When PbHg2S2I2 in P4/mbm is calculated with r2SCAN+rVV10, the mean Bader charge (Pb) is 1.13 e, the mean Bader charge (Hg) is 0.57 e, the mean Bader charge (S) is -0.63 e and the mean Bader charge (I) is -0.50 e.